Calculated properties

LAK on r2SCAN geometries gives a Ga atom (bonded to 4 O; 3.26 Å from the defect) at interstitial H (charge +1; as a hydroxyl; nearest metals Ga at 2.4 Å, Zn at 2.6 Å, Zn at 2.6 Å, Ga at 2.8 Å and Zn at 3.1 Å) in amorphous In-Ga-Zn oxide (In:Ga:Zn = 1:3:6) (remark: such values missed their lab check; a learned potential made the glass) a quadrupole coupling C_Q of ⁷¹Ga of 13.2 MHz.
r2SCAN+rVV10 gives the band of the Si-O stretch of OH bonded to Si (mixed with the motion of the slab's own bonds; one mode per cell) at the reacting site before the step O-HfCl3* + H2Se → O-HfCl2(SeH)* + HCl (earlier: HfCl4 binds at O-H and loses Cl as HCl) on α-cristobalite SiO2(101) with 4.9 single silanols per nm² (1.6 nm² cell) (remark: not checked against measurements) an infrared intensity (per cell, field normal to the surface) of 10 km/mol.
PBEsol on HSE06 geometries predicts that an iridium-for-silicon substitution in 4H-SiC (4H polytype, charge -2, spin 3/2, on the hexagonal site of Si, about C3v symmetry, nucleus: Ir with 4 C at 2.06 to 2.08 Å, part of the defect and with the most spin) (remark: transition-metal guests' couplings missed their lab check; much of the isotropic part may be the PAW potential's error; the PAW potential made test molecules' isotropic parts too large; the orbital term is left out, and may be large; the isotropic part lacks core polarization) has an isotropic ¹⁹³Ir hyperfine coupling a of -10.7 MHz.
r2SCAN ΔSCF on r2SCAN+rVV10 geometries gives a surface Mo atom (bonded to 10 Mo, and to O and C of the adsorbate; level with the adsorbate-free surface's top heavy atom; one of 2 alike) beside intact adsorbed Co(CO)3(NO) on clean Mo(110) surface (surface coverage 0.89 nm⁻²) (remark: its lab check passed, but had no case like this) a core-level Mo 3d5/2 binding energy (from the Fermi level, calibrated to one measured line) of 227.85 eV, a core-level Mo 3d5/2 binding-energy shift (relative to the substrate's own line) of -0.05 eV, an initial-state part of the Mo 3d5/2 shift (relative to the substrate's own line) of 0.05 eV and a final-state (screening) part of the Mo 3d5/2 shift (relative to the substrate's own line) of -0.10 eV.
r²SCAN gives BeSe [F-43m, #216] (shear plane (111), shear direction [-1-12], remaining stresses zero) a distance between the Be-Se neighbours that the load stretches most (at 0% shear strain) of 2.238 Å, a distance between the Be-Se neighbours that the load stretches most (at 1.4% shear strain) of 2.238 Å, a distance between the Be-Se neighbours that the load stretches most (at 3.5% shear strain) of 2.239 Å, a distance between the Be-Se neighbours that the load stretches most (at 7% shear strain) of 2.244 Å, a distance between the Be-Se neighbours that the load stretches most (at 10.5% shear strain) of 2.253 Å and a distance between the Be-Se neighbours that the load stretches most (at 14% shear strain) of 2.267 Å.
r²SCAN gives Re on Al's site in alpha-Al2O3 [R-3c] (net spin 2 μB at charge +2 and 3 μB at charge +1) (remark: such barriers missed their lab check, and real ones can be far lower) a classical capture barrier from the configuration-coordinate curves (hole capture at charge +1) of 0.03 eV and a Marcus capture barrier (hole capture at charge +1) of 0.02 eV.
RPBE on r2SCAN geometries predicts that a potassium-for-platinum substitution in PtAl2 [Fm-3m, #225] (remark: not checked against measurements) has a solution energy (against bulk K and bulk Pt) of 5.46 eV.
HSE gives O-site C with added H close to the a-SiO2/a-InGaZnO4 interface (2.2 Å from interface 2 on the amorphous InGaZnO4 side) (remark: one site in one model; the passivant doesn't stay bonded at the defect; this method missed its lab check) an isotropic O-17 hyperfine coupling of the atom with the most spin (charge state +4) of -23.2 MHz.
HSE predicts that oxygen vacancy near the a-La2O3/a-SiO2 interface (at a depth of 1.5 Å in amorphous La2O3 from interface 2, 4-fold coordinated by La) (remark: one site in one model; the defect moves or rebonds away from this site) has a net spin moment (charge state -1) of 1 μB, a shortest distance across the vacancy, La-La (charge state -1) of 3.91 Å and a largest Hirshfeld spin of one atom, on La (charge state -1) of 0.18 μB.
r2SCAN+rVV10 predicts that the reaction GeH3(g) + H* → GeH4(g) (abstraction by a radical) at a surface Ge atom on Ge(001) surface with a 2×1 surface unit cell and H termination (2.56 nm² surface cell) has a zero-point correction to the adsorption energy before reaction of 0.04 eV and a zero-point correction to the reaction energy (from the separated reactants to the separated products) of 0.06 eV.
harmonic transition-state theory on r2SCAN+rVV10//rev-vdW-DF2 predicts that the reaction Ni(dmap)2* → Ni(dmap)* + dmap* on Ni/Si-terminated NiSi(111) precovered with 10.4 O per nm² (1.54 nm² cell, dmap: 1-dimethylamino-2-propoxide) (remark: the same calculation in rev-vdW-DF2 missed its lab check on clean surfaces' barriers; the surface itself rearranges; the layer rearranges into a lower form than its reference; an adsorbed state may be short-lived; the layer has a lower arrangement that the search missed; the barrier may be far too high, as the path may not begin at the reactant's lowest pose; counts from the reactant's rearranged layer; the top may be too high, as its layer is in a higher form than the reactant's; may include a further rebuilding of the surface; a lower path may have been missed) has a log10 of the forward rate constant in s⁻¹ (200 °C) of -6.0, a log10 of the forward rate constant in s⁻¹ (300 °C) of -2.7 and a log10 of the forward rate constant in s⁻¹ (400 °C) of -0.4.
PBEsol ΔSCF on HSE06+D3(BJ) geometries gives an Al atom (bonded to 3 O at 1.68 to 1.81 Å and 1 S at 2.41 Å; bonded to the added S; 2.0 Å into the amorphous Al2O3 from the interface) at S on O's site (charge +2; 0.6 Å into the amorphous Al2O3 from the interface) in a stack of amorphous Al2O3 film on a monolayer of MoS2 (remark: atoms' shifts narrowly missed their lab check; one small model of the interface; includes a wider rearrangement of the stack; atoms move off their sites; the frozen core made Al's shifts 12% off in test molecules) a core-level Al 2p binding-energy shift (relative to the mean line inside the amorphous Al2O3 without the defect) of 0.32 eV, an initial-state part of the Al 2p shift (relative to the mean line inside the amorphous Al2O3 without the defect) of 0.72 eV and a final-state (screening) part of the Al 2p shift (relative to the mean line inside the amorphous Al2O3 without the defect) of -0.40 eV.
r²SCAN gives a Zn atom (with a share of the trapped electrons; neighbours O at 1.98, 2.01 and 2.09 Å; nearest metal Ga at 2.46 Å; 1.54 Å from the defect) at an O vacancy (charge 0; the missing O was bonded to 1 Ga and 2 Zn; nearest metals Ga at 1.5 Å, Zn at 1.5 Å, Zn at 1.9 Å, Ga at 3.0 Å and Zn at 3.3 Å) in non-crystalline Ga-Zn oxide of metal composition Ga:Zn = 1:2 (remark: a learned potential made the glass) a gain of s electrons in the atom's sphere (relative to the same atom without the defect) of 0.05.
ωB97X-D3(BJ) gives the gas-phase oxidative addition of H2S to NiCl2 to form NiH(SH)Cl2 a Hirshfeld charge on the Ni in the first reactant of 0.41 e, a S-H distance (reacting bond in the second reactant) of 1.34 Å, a S-H Mayer bond order (reacting bond in the second reactant) of 0.99 and a Hirshfeld charge on the S in the second reactant of -0.13 e.
binary-encounter-Bethe (BEB) theory on Hartree-Fock orbitals with an ωB97M-V threshold gives gaseous ScH(OiPr)2 (name: hydridodiisopropoxoscandium) (remark: not checked against measurements) an electron-impact ionization rate coefficient (Maxwellian electrons, kT = 2 eV) of 4.4e-16 m³/s, an electron-impact ionization rate coefficient (Maxwellian electrons, kT = 3 eV) of 3.7e-15 m³/s, an electron-impact ionization rate coefficient (Maxwellian electrons, kT = 5 eV) of 2.6e-14 m³/s and an electron-impact ionization rate coefficient (Maxwellian electrons, kT = 10 eV) of 1.4e-13 m³/s.
ωB97M-V/SMD//B3LYP-D4 gives the aqueous cleavage of the Si-O bond of Si(OSiH3)(OH)2-OSiH3 (a cluster model of SiO2) by H3PO4 with H3O⁺ (3 further explicit waters, etchant at 1 mol/L, its parts already together, associative path) (remark: this method missed its lab check; in ωB97M-V/SMD it lies below a neighboring minimum, so is no barrier from that side) a Gibbs energy of the third transition state relative to the separated reactants (Si-O breaks, 25 °C) of 72.4 kJ/mol.